Calculated properties

MACE-MPA-0 (machine-learned potential) run on Cu3AlTe4 (P-43m, No. 215), Ga_Al, 1 out of 4 finished: ΔE_sub = 0.6 eV
vdW-DF3-opt1 run on Ti4InC2P (P-6m2), Mg substituting for Ti (site 2 of 2), 1 in 16 (remark: doubtful: it includes the strain energy of another functional's geometry) finished: ΔE_sub = 2.2 eV
r²SCAN+D3(BJ)+SOC run on V2MoAu(110) surface (P4/mmm, No. 123), film 4.4 angstroms in thickness finished: work function φ = 4.6 eV
MS1 run on GeGa2Te4 (I-4, No. 82) finished: volume per atom = 34 Å^3/atom